Calculated properties

- orthorhombic K2MgSiO4 in No. 29: r²SCAN Si–O nearest-neighbor distance 1.63 Å, Mg–O nearest-neighbor distance 1.93 Å, K–O nearest-neighbor distance 2.64 Å
- La2PdSe3 in Pnma: HSE06 calculated lowest direct bandgap 0.77 eV, calculated band gap including spin-orbit coupling 0.76 eV
- C17H17N3O2S in P21: r²SCAN+rVV10 average QTAIM atomic volume of C 11.1 Å^3, average QTAIM atomic volume of H 6.7 Å^3, average QTAIM atomic volume of O 18.4 Å^3, average QTAIM atomic volume of N 14.5 Å^3, average QTAIM atomic volume of S 7.0 Å^3
- Li4Dy3BiS8 in R-3m: r²SCAN electron effective mass 0.59 m_0